First-principles data

At the CCSD(T)//PBE0-D3(BJ) level, the gas-phase reaction BHMe2 → BMe2 + H (remark: not checked against measurements) shows a bond dissociation enthalpy, ΔH_298 of 433.7 kJ mol⁻¹.
At the HSE06 on r2SCAN geometries level, a Zn atom (neighbours O at 1.91, 1.94 and 1.94 Å; nearest metal In at 2.99 Å; 2.21 Å from the defect) at an O vacancy (charge +1; the missing O was bonded to 2 In and 2 Zn; nearest metals In at 1.7 Å, Zn at 2.2 Å, Zn at 2.5 Å, In at 2.6 Å and Zn at 2.9 Å) in amorphous oxide of In and Zn in the atomic ratio 1:2 (remark: a learned potential made the glass; it may ionize in a larger cell; this form is never the stable one in HSE06) shows a s-orbital spin population in the atom's PAW sphere of 0.014 electrons, a p contribution to the atom's net spin in its projector augmented-wave (PAW) sphere of 0.027 electrons and a spin-up minus spin-down d occupation in the atom's PAW sphere of 0.014 electrons.
At the r2SCAN+rVV10 level, ScF$_{3}$(100) at its fivefold site (1.62 nm² surface cell) shows an E$_{HOMO}$ of the slab (vs. vacuum level) of -10.08 eV and a slab E$_{C}$ relative to the vacuum level of -4.12 eV.
At the r2SCAN-D4//ωB97X-D3(BJ) level, the gas-phase dissociative electron attachment e⁻ + SiEt2 → SiEt⁻ + C2H5 (remark: not checked against measurements) shows a thermochemical onset at 0 K of 1.63 eV.
At the r2SCAN on r2SCAN+rVV10 geometries level, the reaction Si-O + H2 → Si-H + H-O of one molecule with one Si-O bond in Si$_{27}$C$_{18}$O$_{45}$H$_{54}$ supercell representing low-k OSG (SiCOH) with 2 terminal methyls per 3 Si (for one representative 1.61 Å Si–O bond, attacked Si coordinated by 4 O, leaving O by 2 Si, Si–O–Si angle 145°) (remark: not checked against measurements; the glass is a bond-switching model) shows an energy of the pre-reaction complex relative to the gas-phase molecule and the bare glass of -0.03 eV.
According to optB88-vdW//r2SCAN+rVV10, MoCl5 adsorbed on a full inhibitor layer of pyrrole (bound by pyrrole → C4H4N* + ½ H2; 3.9 per nm²), less one molecule per cell, on bare TiN(100) surface (1.78 nm² supercell) (remark: not checked against measurements) has an energy of molecular adsorption, with negative values meaning bound of -2.49 eV.
At the LAK ΔSCF on r2SCAN geometries level, an O atom (neighbours Ga at 1.86 Å (which has 4 O), In at 2.19 Å (5 O), In at 2.33 Å (5 O), In at 2.36 Å (5 O)) in low-density non-crystalline InGaZnO$_{4}$ (mass density 5.24 g/cm³) (defect-free quenched configuration #5) (remark: not checked against measurements; a learned potential made the glass) shows an O 1s core-level binding energy shift relative to the O average in the defect-free film of -0.06 eV.
At the r2SCAN+rVV10 level, a surface Mo atom (bonded to 10 Mo, and to O of the adsorbate; level with the adsorbate-free surface's top heavy atom; one of 3 alike) beside intact adsorbed CF3COOH on Mo(110) (clean surface) (surface coverage 0.89 nm⁻²) shows a Mo-Mo bond length (min) of 2.67 Å, a maximum Mo–Mo bond length of 3.28 Å and a Mo–O bond length to the adsorbate of 2.15 Å.
At the TASK on r2SCAN geometries level, 4H-SiC:In (P63mc, [In] = 1.3×10²¹ cm⁻³, 2.78% of C sites) (charge-neutral periodic doping, hexagonal site bonded to 4 silicon atoms, cell fixed to the undoped r2SCAN lattice, dopant site symmetry 3m, no spin-orbit interaction) (remark: not checked against measurements; another form is close in energy, and other methods may prefer it) shows a calculated E$_{g}$(doped) − E$_{g}$(undoped), taken between host-like band edges of 0.168 eV.
According to PBE0-D3(BJ)//ωB97X-D3(BJ), ion-pair production in the gas phase (e + MoCl(OH) → Mo(OH)⁺ + Cl⁻ + e) (remark: not checked against measurements) has a thermochemical onset at 0 K of 8.26 eV.
According to B3LYP-D4/C-PCM, the first intermediate in the aqueous cleavage of the Si-O bond of Si(OH)3-OSiH3 (a cluster model of SiO2) by water (helped by H2SO4) (3 further explicit waters, etchant at 1 mol/L, its parts already together, associative path; at this point: adduct) has a distance between the central Si and the leaving O of 1.876 Å.
At the DD-r2SCAN level, substitutional Sr on the Hf site (Sr$_{Hf}$) in monoclinic hafnium dioxide (total spin moment of 0 μB in the 0 charge state and 1 μB in the -1 charge state, with a metastable structure in the 0 charge state) (remark: one charge is never the lowest (negative U); such values missed their lab check) shows an effective phonon energy at charge 0, 0/-1 configuration coordinate of 43 meV, a Franck–Condon relaxation energy in charge state -1 after a vertical transition from charge state 0 of 4.40 eV, a S (q = -1, from the q = 0 geometry) of 140 and an effective phonon energy at charge -1, 0/-1 configuration coordinate of 30 meV.
According to r2SCAN+rVV10, wurtzite Al0.75Sc0.25N with Zn on 4.17% of the cation sites and Hf on 4.17% of the cation sites (stress-free, one quasi-random Al32Sc12Hf2Zn2N48 cell) has a mean in-plane Born effective charge of Al (plane normal to c) of 2.63 e, a mean Z*$_{∥}$(Al), parallel to c of 2.76 e, a mean in-plane Born effective charge of Hf (plane normal to c) of 3.60 e, a mean Z*$_{∥}$(Hf), parallel to c of 4.09 e, a mean in-plane Born effective charge of Sc (plane normal to c) of 3.02 e and a mean Z*$_{∥}$(Sc), parallel to c of 3.28 e.
At the rev-vdW-DF2//r2SCAN+rVV10 level, the reaction OH(surface) + HBr(g) → Br(surface) + H2O(g) on OH-terminated a-Al$_{2}$O$_{3}$ (rearranged) after substitution of Br for 0.9 OH per nm² (1.11 nm² surface cell) (remark: not checked against measurements; one patch of a glass that a learned potential made) shows a mean reaction energy between zero coverage and this coverage of -0.31 eV.
According to B2GP-PLYP-D3(BJ)//ωB97X-D3(BJ), the gas-phase dissociative electron attachment e⁻ + Ti(iPr)(OMe)3 → Ti(OMe)3 + iPr⁻ (remark: not checked against measurements) has a thermochemical onset at 0 K of 2.56 eV.
According to r2SCAN with HSE06 band edges, substitutional Mo on the Li site (Mo$_{Li}$) in ferroelectric LN [R3c, #161] (remark: a further charge may be stable) has a highest thermodynamically stable charge state of 5 e and a minimum stable charge state of -1 e.
According to r2SCAN-D4//ωB97X-D3(BJ), gaseous Ag(OH) (name: hydroxosilver) (remark: not checked against measurements) has a VIE of 9.12 eV, an adiabatic ionization energy of 9.00 eV, a vertical first electron affinity of 1.17 eV, an electron affinity (adiabatic) of 1.25 eV and a vertical electron detachment energy of the anion of 1.32 eV.
At the CCSD(T)//ωB97X-D3(BJ) level, gas-phase negative ion formation via e⁻ + AlCl₃(C₂H₄) → AlCl₂(C₂H₄) + Cl⁻ (remark: not checked against measurements) shows a thermochemical onset at 0 K of 0.96 eV.
At the optB88-vdW//rev-vdW-DF2 level, the reaction Ti(N(CH3)2)2* → Ti(N(CH3)2)* + N(CH3)2* on Si/Ti-terminated Ti5Si3(0001) (remark: the same calculation in rev-vdW-DF2 missed its lab check; the program warned about an electronic state) shows a forward barrier E$_{a}$,fwd, referenced to the adsorbed reactant of 0.62 eV.
At the rev-vdW-DF2 level, the (101) surface of ZrAl3 [I4/mmm] (outer planes as cut: Zr/Al/Al/Al at depths of 0.0/0.5/1.0/1.5 Å, axes: 4.0 × 4.0 × 17.3 Å) (remark: not checked against measurements) shows an E$_{surf}$ (at mid-range chemical potentials) of 2.18 J m⁻², an E$_{surf}$ (Al-poor limit) of 2.14 J m⁻² and an E$_{surf}$ (Al-rich limit) of 2.22 J m⁻².
According to harmonic transition-state theory on rev-vdW-DF2, SiH$_{2}$OC(CF$_{3}$)(CHC(CF$_{3}$)(O))* → SiHOC(CF$_{3}$)(CHC(CF$_{3}$)(O))* + H* on Cu(111) (remark: this method missed its lab check on barriers) has a log10 k$_{f}$(200 °C) in s⁻¹ of 9.1, a log10 k$_{f}$(300 °C) in s⁻¹ of 9.7, a log10 k$_{f}$(400 °C) in s⁻¹ of 10.1 and a log10 of the backward rate constant in site⁻¹ s⁻¹ at 300 °C and unit coverages of 11.0.
At the PBEsol level, Ti at the Σ11 (113)[1-10] symmetric tilt grain boundary in fcc Ir (one solute atom per 0.86 nm²) (remark: only its sign in r2SCAN was checked against measurements) shows a ΔW$_{sep}$ per solute atom (Rice-Wang), solute at the most stable site of either fracture surface, negative for embrittlement of -0.12 eV.
According to LDA on r2SCAN+rVV10 geometries, an unsupported (100) slab of rutile SnO$_{2}$ (space group P42/mnm) containing 6 cation layers ((2×1) cell, 2 NH$_{3}$(ads)/30 Å² on each side) (remark: not checked against measurements) has an E$_{surf}$ (mean of both faces, relative to the crystal and free NH3 at 0 K) of -0.34 J m⁻², a total energy minus the energies of bulk rutile (P42/mnm) and isolated NH$_{3}$ at 0 K of -108.4 meV per cation and a binding energy per adsorbed NH$_{3}$ relative to the pristine film (negative for favorable binding) of -1.783 eV.
At the G0W0@r2SCAN + r2SCAN relaxation energies level, substitutional Re on the Zr site (Re$_{Zr}$) in m-zirconium oxide (remark: spin-orbit coupling matters here, and is left out; less sure for a partly filled d or f shell; the host's gap may be too narrow; not converged with the cell's size; not checked against measurements) shows a transition level ε(+2/+3) measured from the VBM of 1.38 eV.
At the LDA level, wurtzite ZnO with Ca on 25% of the cation sites ((0001) film at 0% biaxial strain, one quasi-random Zn36Ca12O48 cell) (remark: not checked against measurements) shows a thickness-extensional coupling factor squared, k_t² of 20.2 %.
According to LAK on r2SCAN geometries, an In atom (neighbours O at 2.06, 2.09, 2.17, 2.17 and 2.46 Å; nearest metal Ga at 3.11 Å; 3.68 Å from the defect) at an O vacancy holding one H (charge 0; as H on metal; the missing O was bonded to 2 In and 1 Ga; nearest metals In at 1.9 Å, In at 2.0 Å, Ga at 2.7 Å, In at 3.4 Å and In at 3.6 Å) in amorphous In-Ga oxide (In:Ga = 2:1) (remark: a learned potential made the glass; it may ionize in a larger cell; this form is never the stable one in HSE06) has a s-orbital spin population in the atom's PAW sphere of 0.005 electrons, a p contribution to the atom's net spin in its projector augmented-wave (PAW) sphere of 0.014 electrons and a spin-up minus spin-down d occupation in the atom's PAW sphere of 0.009 electrons.
According to B3LYP-D4/C-PCM, the second transition state in the aqueous oxidation of the Si-H bond of SiH2(GeH3)-H (a cluster model of SiGe) by HO2⁻ (3 further explicit waters, etchant at 1 mol/L, multistep oxidation; at this point: H-O forms, Si-H breaks, O-O breaks and H transfer) has a distance between the central Si and the leaving H of 1.624 Å and an imaginary frequency magnitude of 675 cm^-1.
At the RPBE + transition-state theory with a kT/h prefactor level, an In dangling bond (backed by two As and one O) near the interface of HfO2 on In-terminated InAs(001) (0.3 Å into the InAs from interface 1, the upper cation-terminated (001) face of InAs against HfO2, total charge 0, reaction: In• + H2 → In-H + H) (remark: one path at one site in one model; the released atom ends up bonded, not free; an end point may not be fully relaxed; not checked against measurements) shows a log10 of the ZPE-corrected forward rate constant in s⁻¹ at 125 °C of -2.6 and a log10 of the ZPE-corrected forward rate constant in s⁻¹ at 400 °C of 4.0.
According to r²SCAN, the asymmetric 48.2° grain boundary (5 -7 1)/(-1 -1 1) (Σ15) in L12 Zr3Al has a largest interstitial site radius, center to nearest nucleus of 2.25 Å.
At the ωB97M-V/SMD//B3LYP-D4 with no outer waters level, [GeF$_{5}$(OH)]²⁻(aq) (octahedral, S = 0) shows an intrinsic atomic orbital (IAO) charge of the Ge atom of 1.84 e, an IAO charge per coordinated F (avg.) of -0.66 e, a partial charge on the hydroxide ligand from intrinsic atomic orbital analysis of -0.56 e and a highest IAO charge on any H atom of 0.386 e.
According to HSE06 on r2SCAN geometries, an In atom (bonded to 5 O; 2.75 Å from the defect) at interstitial H (charge -1; as a hydroxyl; nearest metals Ga at 2.4 Å, In at 2.7 Å, In at 2.7 Å, In at 2.8 Å and In at 2.8 Å) in amorphous In-Ga-Zn-O (In:Ga:Zn = 2:1:1) (remark: such values missed their lab check, which had only other elements; a learned potential made the glass; metals trap two of the electrons, and in HSE06 such forms are almost never as stable as charge +1; the sign means little, as η is near 1) has a ¹¹⁵In NMR quadrupolar coupling parameter C_Q of 265 MHz.
According to r2SCAN+rVV10, SiMe3Cl adsorbed on bare CoSi2(111), ending in a Si-Co-Si trilayer (molecularly adsorbed at 0.91 per nm²) has a q$_{ads}$ (Bader, net) of -0.03 e and a change in surface work function due to the adsorbate of -0.45 eV.